Compound  Space group  Case  Method  Remark  Result
Y4SnBi2  No. 122  In_{Sn} defect, 1 in 4  PBEsol  -  density of states N(E) averaged over approximately E_F ± 0.4 eV 0.838 states/eV per atom
AuCu3Zn4  No. 123  In_{Zn} defect, 1 in 16  r2SCAN  -  density of states N(E) averaged over approximately E_F ± 0.4 eV 0.234 states/eV per atom
TiMo3S7Se  Pm  neutral Mo vacancy (next to 4 S and 2 Se), 24-atom cell  rVV10  doubtful: the cell, or its vacuum, may be too small for this result  density of states N(E) averaged over approximately E_F ± 0.4 eV 0.518 states/eV per atom
CrRh7  Fm-3m  -  r2SCAN+rVV10  -  density of states N(E) averaged over approximately E_F ± 0.4 eV 1.078 states/eV per atom; spin polarisation in the vicinity of the Fermi level 15.37 %; largest atomic spin magnetic moment 2.952 μ_B